* Ti₇WCu₈ (Amm2), neutral V_Ti (site 5 of 5), 32-atom cell: r²SCAN density of states within about 0.4 eV of the Fermi level 0.590 states/eV per atom
* WMo3 (P2/m), Mn substituting for W, 1 in 8: GGA-PBEsol density of states within about 0.4 eV of the Fermi level 0.661 states/eV per atom, spin polarisation near the Fermi level 7.75 %, net spin moment of the cell 1.933 μB, largest spin moment on one atom 2.063 μB
* Mg₂MoPd₉ (P4/mmm), neutral V_Pd (site 3 of 4), 48-atom cell: r2SCAN+rVV10 density of states within about 0.4 eV of the Fermi level 0.701 states/eV per atom
* Ni₇Al₃ (C2/m): HSE06 density of states within about 0.4 eV of the Fermi level 0.402 states/eV per atom
* ZrRuAl (P31m), neutral V_Al, 27-atom cell: SCAN density of states within about 0.4 eV of the Fermi level 0.644 states/eV per atom
* FeAuSb₄ (P2₁/c): GGA-PBEsol density of states within about 0.4 eV of the Fermi level 0.610 states/eV per atom
* MgHf3Pd12 (P4/mmm), neutral Mg-on-Hf antisite (site 2 of 2), 32-atom cell: r²SCAN density of states within about 0.4 eV of the Fermi level 0.504 states/eV per atom
* Co4Pd3Ni3 (P3m1), Zn substituting for Pd (site 3 of 3), 16.7% Zn: GGA-PBEsol density of states within about 0.4 eV of the Fermi level 1.119 states/eV per atom, spin polarisation near the Fermi level -61.69 %, net spin moment of the cell 18.8 μB, largest spin moment on one atom 1.878 μB
* La2IrPt3Ga4 (P-4m2): HSE06 density of states within about 0.4 eV of the Fermi level 0.462 states/eV per atom
* Ga7AlN6P2 (P3m1): HSEsol density of states within about 0.4 eV of the Fermi level 0.032 states/eV per atom
* SnGeSe3 (P-31m), Al substituting for Sn, 1 in 6: rev-vdW-DF2 density of states within about 0.4 eV of the Fermi level 0.309 states/eV per atom
* YSc2InC (P4/mmm): optB86b-vdW density of states within about 0.4 eV of the Fermi level 0.359 states/eV per atom
* ordered Cd₀.₂₅Hg₀.₂₅Zn₀.₅SnSb₂ (C2): GGA-PBEsol density of states within about 0.4 eV of the Fermi level 0.190 states/eV per atom, energy of mixing from HgZnSn2Sb4 and CdZnSn2Sb4 in the Ama2 structure 0.256 meV/atom
* CoGaSn (F4̄3m): OFR2 density of states within about 0.4 eV of the Fermi level 0.697 states/eV per atom
* ScHfAg (Pnma): GGA-PBEsol density of states within about 0.4 eV of the Fermi level 1.009 states/eV per atom, shear modulus (Hill average) 35.37 GPa, Young's modulus (Hill average) 94.48 GPa, Poisson's ratio (Hill average) 0.336, longitudinal speed of sound in a polycrystal 3.961 km/s, transverse speed of sound in a polycrystal 1.971 km/s
* Nb4VTl (Amm2): optB88-vdW density of states within about 0.4 eV of the Fermi level 0.928 states/eV per atom
* Ag₃GaBi₃S₈ (R3̄m), neutral Ga_S (5-fold site), 30-atom cell: r²SCAN density of states within about 0.4 eV of the Fermi level 0.154 states/eV per atom
* antiperovskite Sm₃AlC: HISS density of states within about 0.4 eV of the Fermi level 0.395 states/eV per atom, spin polarisation near the Fermi level -17.52 %, largest spin moment on one atom 4.985 μB
* Pd₄Ag (R3̄m), neutral V_Ag, 35-atom cell: HSE06 density of states within about 0.4 eV of the Fermi level 1.034 states/eV per atom
* AuCu3Zn4 (P4/mmm): GGA-PBEsol density of states within about 0.4 eV of the Fermi level 0.252 states/eV per atom
* Ca₂ZnNAs (P4/mmm), Sb_As, 1 in 6: BEEF-vdW density of states within about 0.4 eV of the Fermi level 0.116 states/eV per atom
* PdS (P63/mmc): LDA density of states within about 0.4 eV of the Fermi level 0.572 states/eV per atom
* Zr₃AlN (Cmcm), Hf_Zr (14-fold site), 16.7% Hf: rev-vdW-DF2 density of states within about 0.4 eV of the Fermi level 0.604 states/eV per atom
* Ag₃Sn₄ (P1̄), Au_Ag (10-fold site), 1 in 15: GGA-PBEsol density of states within about 0.4 eV of the Fermi level 0.371 states/eV per atom
* IrSnSe₄ (C2/m): rVV10 density of states within about 0.4 eV of the Fermi level 0.633 states/eV per atom
* double perovskite Ba₂NiOsO₆, Y_Ba, 1 in 8: HSE06 (remark: doubtful: the cells may be in different spin or electronic states, so their differences needn't come from the stated change) density of states within about 0.4 eV of the Fermi level 0.095 states/eV per atom
* L10 AuCu (P4/mmm), Ag substituting for Au, 1 in 16: HSE06 density of states within about 0.4 eV of the Fermi level 0.218 states/eV per atom
* PdNi2B (Cmcm), Cl substituting for B, 1 in 6: HSE12s (remark: doubtful: it relaxed to a cell whose proportions differ from the given one's by over 8%) density of states within about 0.4 eV of the Fermi level 0.350 states/eV per atom
* Ti₄Nb₂CN₅ (C2/m): HSEsol density of states within about 0.4 eV of the Fermi level 0.328 states/eV per atom
* ordered ZrFe₄Si₀.₅Ge₁.₅ (Amm2): HISS (remark: doubtful: the cell isn't fully relaxed) density of states within about 0.4 eV of the Fermi level 0.264 states/eV per atom, spin polarisation near the Fermi level -38.44 %, largest spin moment on one atom 3.179 μB, energy of mixing from ZrFe4Si2 and ZrFe4Ge2 in the P42/mnm structure -32.12 meV/atom
* Ge₃Se₂S (Amm2): rev-vdW-DF2 density of states within about 0.4 eV of the Fermi level 0.106 states/eV per atom, energy of mixing from GeS and GeSe in the Amm2 structure 6.296 meV/atom
* Fe3In (P63/mmc), neutral In vacancy, 24-atom cell: MS1 density of states within about 0.4 eV of the Fermi level 0.642 states/eV per atom, spin polarisation near the Fermi level -35.23 %, net spin moment of the cell 45.93 μB, largest spin moment on one atom 2.639 μB